| formula | space group | experimental value | method | remark | result |
|---|---|---|---|---|---|
| nickel molybdenum fluoride (NiMoF₆) | R-3, rhombohedral | - | DFT (LDA) | doubtful: it relaxed to a cell whose proportions differ from the given one's by over 8% | shear modulus (VRH average) 35.32 GPa; E_VRH 92.38 GPa; single-crystal elastic constant C11 116.8 GPa; single-crystal elastic constant C12 45.45 GPa; single-crystal elastic constant C13 68.00 GPa; single-crystal elastic constant C33 134.3 GPa |
| tantalum niobium nitride (TaNb₅N₃) | Cm, monoclinic | - | PET-OMat-S (machine-learned potential) | - | shear modulus (VRH average) 103.2 GPa; E_VRH 271.6 GPa; Poisson's ratio from the Hill-averaged bulk and shear moduli 0.315; polycrystalline P-wave velocity 6.438 km/s; polycrystalline shear wave velocity 3.344 km/s; Debye temperature (elastic) 465.2 K |
| ordered Sr₂TeBr₁.₅Cl₀.₅ | Cm, monoclinic | - | PET-OMat-S+D3(BJ) (machine-learned potential) | - | shear modulus (VRH average) 11.83 GPa; E_VRH 31.19 GPa; ω_max(Γ) of the simulation cell 174.8 cm⁻¹; energy relative to the composition-weighted average of Sr₂TeBr₂ and Sr₂TeCl₂ in their P-3m1 forms 3.440 meV per atom; Poisson's ratio from the Hill-averaged bulk and shear moduli 0.318; polycrystalline P-wave velocity 3.215 km/s |
| tungsten niobium aluminum carbide (WNb₂AlC₂) | P3m1, trigonal | - | PET-OMat-S (machine-learned potential) | - | shear modulus (VRH average) 112.4 GPa; E_VRH 284.6 GPa; single-crystal elastic constant C11 340.7 GPa; single-crystal elastic constant C12 111.0 GPa; single-crystal elastic constant C13 153.8 GPa; single-crystal elastic constant C33 308.9 GPa |
| intermetallic AgCu₂Al | P-6m2, hexagonal | - | EAM (force field) | - | shear modulus (VRH average) 27.89 GPa; E_VRH 76.84 GPa; single-crystal elastic constant C11 157.2 GPa; single-crystal elastic constant C12 101.8 GPa; single-crystal elastic constant C13 73.64 GPa; single-crystal elastic constant C33 137.9 GPa |
| calcium zirconium niobium boride (CaZrNb₂B₈) | Immm, orthorhombic | - | PET-OMat-S (machine-learned potential) | - | shear modulus (VRH average) 203.0 GPa; E_VRH 465.2 GPa; Poisson's ratio from the Hill-averaged bulk and shear moduli 0.146; polycrystalline P-wave velocity 9.391 km/s; polycrystalline shear wave velocity 6.046 km/s; Debye temperature (elastic) 915.5 K |
| intermetallic V₆AlZn | Amm2, orthorhombic | - | PET-OMat-S (machine-learned potential) | - | shear modulus (VRH average) 57.48 GPa; E_VRH 153.4 GPa; Poisson's ratio from the Hill-averaged bulk and shear moduli 0.334; polycrystalline P-wave velocity 6.207 km/s; polycrystalline shear wave velocity 3.096 km/s; Debye temperature (elastic) 431.4 K |
| InAl₃NSb₃ | R3m, rhombohedral | - | SevenNet-0 (machine-learned potential) | - | shear modulus (VRH average) 9.92 GPa; E_VRH 27.88 GPa; single-crystal elastic constant C11 66.20 GPa; single-crystal elastic constant C12 50.31 GPa; single-crystal elastic constant C13 35.31 GPa; single-crystal elastic constant C33 71.08 GPa |
| MgHgSn2P4 | I-4 | - | DFT-PBEsol | - | shear modulus (VRH average) 27.94 GPa; E_VRH 73.07 GPa; single-crystal elastic constant C11 87.33 GPa; single-crystal elastic constant C12 51.98 GPa; single-crystal elastic constant C13 51.37 GPa |
| indium silicide (InSi₂) | R-3m, rhombohedral | - | MACE-MPA-0 (machine-learned potential) | - | shear modulus (VRH average) 11.03 GPa; E_VRH 30.21 GPa; single-crystal elastic constant C11 86.89 GPa; single-crystal elastic constant C12 30.62 GPa; single-crystal elastic constant C13 17.71 GPa; single-crystal elastic constant C33 53.42 GPa |
| Au2Tl2I3Br5 | P1 | - | rVV10 | - | shear modulus (VRH average) 5.05 GPa; E_VRH 13.77 GPa; ω_max(Γ) of the simulation cell 216.3 cm⁻¹; energy relative to the composition-weighted average of AuTlBr₄ and AuTlI₄ in their C2/m forms -1.628 meV per atom; Poisson's ratio from the Hill-averaged bulk and shear moduli 0.364 |
| RbKAg2Se2 | P4mm | - | vdW-DF-C09 | - | shear modulus (VRH average) 12.84 GPa; E_VRH 34.36 GPa; single-crystal elastic constant C11 64.43 GPa; single-crystal elastic constant C12 16.36 GPa; single-crystal elastic constant C13 26.64 GPa |
| ordered Cd₀.₅Hg₀.₅Se₀.₅Te₀.₅ | Pm, monoclinic | - | WC | - | shear modulus (VRH average) 12.70 GPa; E_VRH 35.05 GPa; Poisson's ratio from the Hill-averaged bulk and shear moduli 0.380; polycrystalline P-wave velocity 3.105 km/s; polycrystalline shear wave velocity 1.366 km/s; Debye temperature (elastic) 145.1 K |
| GeO₂ | Fddd, orthorhombic | GeO2 (amorphous): Young's modulus = 43 GPa; GeO2 (amorphous, vitreous): Poisson's ratio = 0.19 (77 K); GeO2 (rutile, P42/mnm): shear modulus = 150.9 GPa (293 K, Hill average of single-crystal elastic constants, ultrasonic pulse), longitudinal speed of sound = 8.56 km/s (298 K), transverse speed of sound = 4.9 km/s (298 K) | DFT (r2SCAN) | - | shear modulus (VRH average) 99.13 GPa; E_VRH 255.2 GPa; ω_max(Γ) of the simulation cell 831.3 cm⁻¹; Poisson's ratio from the Hill-averaged bulk and shear moduli 0.287; polycrystalline P-wave velocity 7.718 km/s; polycrystalline shear wave velocity 4.216 km/s |
| PdNiSi2 | Pmm2 | - | PET-OMat-S (machine-learned potential) | - | shear modulus (VRH average) 52.97 GPa; E_VRH 143.1 GPa; Poisson's ratio from the Hill-averaged bulk and shear moduli 0.351; polycrystalline P-wave velocity 5.716 km/s; polycrystalline shear wave velocity 2.740 km/s; Debye temperature (elastic) 389.9 K |
| Y₂O₂Te | P-3m1, trigonal | - | MACE-MPA-0 (machine-learned potential) | - | shear modulus (VRH average) 44.07 GPa; E_VRH 110.6 GPa; single-crystal elastic constant C11 130.8 GPa; single-crystal elastic constant C12 52.40 GPa; single-crystal elastic constant C13 42.03 GPa; single-crystal elastic constant C33 141.3 GPa |
| YNbAl4 | F-43m | - | hybrid DFT (HSE06) | - | shear modulus (VRH average) 83.80 GPa; E_VRH 201.6 GPa; single-crystal elastic constant C11 232.4 GPa; single-crystal elastic constant C12 53.42 GPa; single-crystal elastic constant C44 80.20 GPa; Poisson's ratio from the Hill-averaged bulk and shear moduli 0.203 |
| intermetallic Zr₂AuAg | P4mm, tetragonal | - | SevenNet-0 (machine-learned potential) | - | shear modulus (VRH average) 28.24 GPa; E_VRH 78.06 GPa; single-crystal elastic constant C11 120.7 GPa; single-crystal elastic constant C12 91.57 GPa; single-crystal elastic constant C13 105.5 GPa; single-crystal elastic constant C33 184.2 GPa |
| strontium calcium magnesium phosphide (SrCaMgP₂) | Cmc2₁, orthorhombic | - | PET-OMat-S+D3(BJ) (machine-learned potential) | - | shear modulus (VRH average) 33.41 GPa; E_VRH 81.29 GPa; Poisson's ratio from the Hill-averaged bulk and shear moduli 0.217; polycrystalline P-wave velocity 5.571 km/s; polycrystalline shear wave velocity 3.350 km/s; Debye temperature (elastic) 383.1 K |
| ordered Ba₀.₅Ca₀.₅WO₄ | I-4, tetragonal | - | DFT (r2SCAN) | - | shear modulus (VRH average) 29.40 GPa; E_VRH 77.54 GPa; ω_max(Γ) of the simulation cell 934.2 cm⁻¹; energy relative to the composition-weighted average of BaWO₄ and CaWO₄ in their I41/a forms 35.19 meV per atom; Poisson's ratio from the Hill-averaged bulk and shear moduli 0.319; polycrystalline P-wave velocity 4.218 km/s |
| Ba₄SrN₂S₂ | C2/m, monoclinic | - | SevenNet-0+D3(BJ) (machine-learned potential) | - | shear modulus (VRH average) 14.16 GPa; E_VRH 37.48 GPa; ω_max(Γ) of the simulation cell 291.0 cm⁻¹; energy relative to the composition-weighted average of Sr₅N₂S₂ and Ba₅N₂S₂ in their C2/m forms 17.4 meV per atom; Poisson's ratio from the Hill-averaged bulk and shear moduli 0.323; polycrystalline P-wave velocity 3.443 km/s |
| V7Cr | P-4m2 | - | SevenNet-0 (machine-learned potential) | - | shear modulus (VRH average) 40.36 GPa; E_VRH 113.4 GPa; ω_max(Γ) of the simulation cell 360.4 cm⁻¹; ΔH_mix from the Pm-3n end members Cr and V -54.20 meV per atom; Poisson's ratio from the Hill-averaged bulk and shear moduli 0.405; polycrystalline P-wave velocity 6.293 km/s |
| intermetallic Ti₃NbNi₂ | P4/mmm, tetragonal | - | PET-OMat-S (machine-learned potential) | - | shear modulus (VRH average) 25.00 GPa; E_VRH 70.83 GPa; single-crystal elastic constant C11 164.7 GPa; single-crystal elastic constant C12 158.5 GPa; single-crystal elastic constant C13 112.0 GPa; single-crystal elastic constant C33 180.9 GPa |
| BSiPN₄ | R3, rhombohedral | - | PET-MAD-S 1.6+D3(BJ) (machine-learned potential) | - | shear modulus (VRH average) 92.04 GPa; E_VRH 241.1 GPa; single-crystal elastic constant C11 450.5 GPa; single-crystal elastic constant C12 115.1 GPa; single-crystal elastic constant C13 105.8 GPa; single-crystal elastic constant C33 360.9 GPa |